An O atom (of a hydroxyl; neighbours Ga at 1.85 Å (which has 4 O), Ga at 1.99 Å (5 O); H at 0.982 Å; 0.98 Å from the defect) at interstitial H (charge +1; as a hydroxyl; nearest metals Ga at 2.3 Å, Zn at 2.5 Å, Zn at 2.6 Å, Ga at 2.6 Å and Zn at 2.8 Å) in InGaZnO4 (amorphous, quench rate = 270 K/ps) was studied in LAK ΔSCF on r2SCAN geometries (remark: a learned potential made the glass; includes a lasting rearrangement of the glass; without the cell's charged background, about 0.2 eV higher per unit of positive charge), where its O 1s XPS binding energy shift vs. the mean over O atoms in the defect-free film equals 1.73 eV.